Calculated properties

* O_i point defect near the interface of a-HfO2 on a-In2O3, depth 2.4 Å in a-HfO2 from interface 1, q = +2: 1 Hf and 2 O neighbours, q = -2: 2 Hf and 2 In neighbours: HSE06 (remark: one site in one model; the glass itself may hold the carrier; the defect moves or rebonds away from this site; this method missed its lab check) vertical transition level relative to the a-In2O3 valence band maximum, q = +1 → 0 2.29 eV, Franck-Condon relaxation energy in charge state 0 after the vertical transition from +1 1.52 eV, ΔQ between the relaxed geometries of charge states +1 and 0 4.6 amu^½ Å